LAK on r2SCAN geometries gives an O atom (bonded to 2 In and 2 Zn at 1.91 to 2.22 Å) in amorphous InGaZnO4 of low density (5.24 g/cm³) (defect-free, quenched sample 4) (remark: such values missed their lab check; a learned potential made the glass) a ¹⁷O quadrupolar coupling constant C_Q of 2.45 MHz.